First-principles data

Within r2SCAN+rVV10, I4 Tl2 Zn1 in P21, monoclinic is found to have a net magnetic moment of 0.00 μB/atom.
Within r2SCAN, Ba1 Cu1 P1 in P63/mmc, hexagonal is found to have a volume of 23.3 Å³/atom.
Within r2SCAN+rVV10, B1 F6 K1 Na2 in I-4m2, tetragonal is found to have a formation energy of -3.05 eV/atom.
Within r2SCAN, Be2 Cu1 Ni1 in P4/mmm, tetragonal is found to have a net magnetic moment of 0.00 μB/atom.
Within LDA, B6 C3 Sc1 U2 in P6/mmm, hexagonal is found to have a depth of absorption at 30.4 nm by TDDFT of 13.0 nm, a depth of absorption at 58.4 nm by TDDFT of 9.7 nm, a reflectance at 30.4 nm by TDDFT of 2.44 % and a reflectance at 58.4 nm by TDDFT of 11.5 %.
Within r2SCAN, of the electrons alone, at long wavelengths, Br2 Cs1 I1 in R-3m, rhombohedral is found to have a refractive index of 1.879 and a birefringence of 0.586.
Ba1 Mn2 P2 in I4/mmm, tetragonal was studied in r2SCAN+rVV10, where its formation energy equals -1.06 eV/atom.
Within r2SCAN, Ga2 O4 Zn1 in I-42d, tetragonal is found to have a volume of 11.9 Å³/atom.
InSiHS in Pmn21 was studied in r2SCAN, where its electronic permittivity by r2SCAN equals 5.65.
Within r2SCAN+rVV10, Rb3Pd2H5 in Immm is found to have a volume of 17.2 Å³/atom.
Pt2HfSe4S2 in P-3m1 (temperature: 300) was studied in Boltzmann equation in PET-MAD, on a structure that the potential relaxed and DFT didn't, where its mean lattice thermal conductivity at 300 K by the Boltzmann equation in a learned potential equals 23.01 W/(m K), its lattice thermal conductivity in its best direction at 300 K by the Boltzmann equation in a learned potential equals 34.32 W/(m K), its lattice thermal conductivity in its worst direction at 300 K by the Boltzmann equation in a learned potential equals 0.41 W/(m K), its ratio of the best direction's lattice thermal conductivity to the worst's at 300 K by the Boltzmann equation in a learned potential equals 83.95, its mean lattice thermal conductivity with one isotope of each element at 300 K by the Boltzmann equation in a learned potential equals 23.98 W/(m K) and its mean width of the phonons, as a share of their frequency, at 300 K by the Boltzmann equation in a learned potential equals 0.9 %.
B2 Nb3 O12 Rb3 in P31m, trigonal was studied in r2SCAN, where its formation energy equals -2.74 eV/atom.
Within HSE06, Ga1 Li1 S1 Te1 in Cc, monoclinic is found to have a calculated band gap of 3.04 eV.
Cl2 N1 Nb2 in R-3m, rhombohedral was studied in rev-vdW-DF2, where its net magnetic moment equals 0.00 μB/atom.
Within HSE06, Al1 Ga1 O5 Sn1 in C2/m, monoclinic is found to have a net magnetic moment of 0.00 μB/atom.
As1 Cl1 Si1 in Pnnm, orthorhombic was studied in r2SCAN+D4, where its net magnetic moment equals 0.00 μB/atom.